Rh3W in No. 59, (100) surface, 6.5 Å film by r2SCAN -> density of states within about 0.2 eV of the Fermi level 1.206 states/eV per atom
AlNaFr2Cl6 in No. 225, (110) surface, 14.6 Å film by HSE06 -> ionization potential 7.39 eV
hexagonal MnCoGe in P63/mmc, Fe substituting for Mn, 16.7% Fe by PBEsol+DMFT -> largest lasting moment of a d shell in the paramagnet 3.115 μB, largest instantaneous moment of a d shell 3.362 μB
YB4 in P4/mbm, V substituting for Y, 1 in 8 by PET-OMat-S (machine-learned potential) -> substitution energy 3.92 eV
AuAgIn4 in P4/mmm, (101) surface, 11.3 Å film by LDA (remark: doubtful: it includes the strain energy of another functional's geometry) -> surface energy 0.76 J/m2
Ir2CaSrSi2 in No. 99, neutral strontium vacancy, 24-atom cell, from the pure elements by OFR2 (remark: doubtful: it includes the strain energy of another functional's geometry) -> formation energy 2.47 eV
Cd2Pb2S3Te in No. 8, (010) surface, 10.2 Å film by HSEsol+SOC -> ionization potential 5.30 eV
InIrY2 in No. 123 by r2SCAN+SOC -> density of states within about 0.4 eV of the Fermi level 0.536 states/eV per atom